ordered Hg0.75Mg0.25S in Amm2, orthorhombic was studied in PET-OMAD-S (machine-learned potential), where its volume equals 25 Å³ per atom.

Within DFT-LDA, MgPtGa in I4mm, tetragonal (remark: doubtful: it includes the strain energy of another functional's geometry) is found to have a formation energy of -0.6 eV per atom.

VS2 (vanadium disulfide) in Pa-3, cubic (spins up-up-down-down) was studied in LDA+U, where its net magnetic moment equals 0.0 μB per atom.

Hf4AuCu2Ga in R-3m, rhombohedral was studied in MACE-MPA-0 (machine-learned potential), where its lowest optical phonon at the zone centre (negative if imaginary) equals 48.75 cm⁻¹.

Within r2SCAN+D3(BJ), C2HgN2Te2 in Cmce, orthorhombic is found to have a density of 4.929 g/cm³, a mean distance to the nearest neighbour of 1.705 Å, a lattice constant a of 6.495 Å, a lattice constant b of 13.72 Å, a lattice constant c of 7.679 Å and a mean distance from the Te site to its first shell of neighbours of 2.622 Å.

Mn2Fe3Pd2 in I4mm, tetragonal was studied in PET-OMat-S (machine-learned potential) (remark: without LO-TO splitting), where its highest zone-center phonon frequency equals 269 cm⁻¹.

cubic potassium niobium oxide (at 12 GPa) was studied in LAK, where its calculated band gap equals 2.1 eV.

Within DFT (PBEsol), SrCaSb in I4/mmm, tetragonal is found to have a formation energy of -0.9 eV per atom.